{"formula": "freestanding (001)-oriented antipolar Pbca HfO₂ thin film with a thickness of 6 cation layers", "case": "10.0 × 5.2 × 5.0 Å cell setting, adsorbate-free, 2 Hf-site Y dopant(s) and 1 vacant O site(s) per 52 Å² cell, dopants at mid-thickness", "xc": "r2SCAN on r2SCAN+rVV10 geometries", "remark": "not checked against measurements; includes a rearrangement of a face", "dopant solution energy (bixbyite Y₂O₃ consumed, monoclinic HfO₂ formed) [eV per Y]": 0.384, "magnitude of the change in the vacuum-level step ΔE_vac due to doping [eV]": 1.18}